low-density a-InGaZnO₄ (ρ = 5.24 g/cm³), Ga atom (bonded to 4 O; 2.34 Å from the defect) at interstitial H (charge +1; as a hydroxyl; nearest metals Ga at 2.3 Å, Zn at 2.5 Å, In at 2.6 Å, Ga at 2.8 Å and Zn at 3.4 Å)
functional: r2SCAN
remark: such values missed their lab check; a learned potential made the glass; includes a lasting rearrangement of the glass
⁷¹Ga quadrupole coupling C_Q (eQV_zz/h): -11.9 MHz
EFG tensor asymmetry: 0.53